At the HSE06 on r2SCAN geometries level, an O atom (bonded to 4 Zn; 3.25 Å from the defect) at interstitial H (charge +1; as a hydroxyl; nearest metals Zn at 2.2 Å, Ga at 2.5 Å, Zn at 2.5 Å, Zn at 2.9 Å and Ga at 3.0 Å) in amorphous Ga-Zn-O with Ga:Zn = 1:2 (remark: such values missed their lab check; a learned potential made the glass) shows a C_Q (e²qQ/h) of ¹⁷O of 3.22 MHz.
According to HSE06 on r2SCAN geometries, a Ga atom (bonded to 5 O; 3.14 Å from the defect) at an O vacancy holding two H (charge 0; as two H on metals; the missing O was bonded to 2 Ga; nearest metals Ga at 1.7 Å, Ga at 1.9 Å, Ga at 2.6 Å, In at 3.4 Å and In at 3.5 Å) in amorphous In-Ga oxide (In:Ga = 1:2) (remark: such values missed their lab check; a learned potential made the glass; includes a lasting rearrangement of the glass) has a ⁷¹Ga quadrupole coupling constant (C_Q) of -21.1 MHz.
At the r2SCAN meta-GGA level, an O atom (bonded to 1 In and 2 Ga; 2.56 Å from the defect) at interstitial H (charge -1; as H on metal; nearest metals Ga at 1.6 Å, In at 2.1 Å, Ga at 3.0 Å, Ga at 3.1 Å and Ga at 3.4 Å) in amorphous In-Ga-O with In:Ga = 2:1 (remark: not checked against measurements; a learned potential made the glass; usually not the lowest form at this charge; without the cell's charged background, about 0.2 eV higher per unit of positive charge; with the core hole its sign may differ) shows an initial-state O 1s binding energy relative to the average for oxygen in the defect-free film of 0.20 eV and a defect-induced initial-state shift in the O 1s binding energy of the same atom of 0.05 eV.
At the r2SCAN meta-GGA level, B3-type GaN with cation-site occupancies of 8.33% Li and 16.7% Ti (σ = 0, single SQS configuration, Ga$_{36}$Ti$_8$Li$_4$N$_{48}$) (remark: not checked against measurements) shows an a of 4.522 Å.
According to PBEsol on r2SCAN geometries, Ta migration by the vacancy mechanism in RhAl (space group Pm-3m) (on Rh's site, paired with a vacancy of Rh) has a magnetic moment of Ta in the lowest-energy state of 0 Bohr magnetons.
According to r2SCAN+rVV10, a PtSSe/PtSe$_2$ van der Waals bilayer midway between AbC AcB and AbC BaC stacking, upper PtSSe layer with Se facing PtSe$_2$, S facing vacuum and Pt in between (sites labeled bottom to top, uppercase for anions and lowercase for cations, strained to the same lattice parameter) (remark: not checked against measurements) has an energy difference relative to the AbC AcB stacking configuration of 22.02 meV per unit cell, an interlayer distance between facing atomic planes of 3.183 Å and a potential step ΔV (upper minus lower vacuum) of -709.9 mV.
According to optB88-vdW on rev-vdW-DF2 geometries, an ordered monolayer of the phosphonic acid C8H19O3P (R-PO(OH)2 → RPO3H* + ½ H2, R = octyl) on pristine RuAl(110) (molecules packed at 3.19 per nm², 2 to a cell) (remark: this kind of calculation missed its lab check; r2SCAN+rVV10's magnetism here may be an artefact; such changes were mostly too negative; noisy by about 0.05 eV) has a ΔWF upon coating of -1.36 eV.
At the PBEsol on HSE06 geometries level, Si incorporated on the B sublattice in h-BN (space group #194) (at the measured lattice, charge 0, spin 1/2, about C3v symmetry, nucleus: B with 3 N at 1.45 Å, 4.05 Å from the atom with the most spin, mean of 3 alike) shows an isotropic hyperfine parameter a for ¹¹B of -0.09 MHz, an axial part b of the boron-11 hyperfine tensor (where A∥ = a + 2b) of 0.44 MHz, a ¹¹B quadrupolar coupling constant C$_Q$ of 3.45 MHz and a ∫(ρ↑ − ρ↓) dV over the atom's Voronoi cell of 0.001 electrons.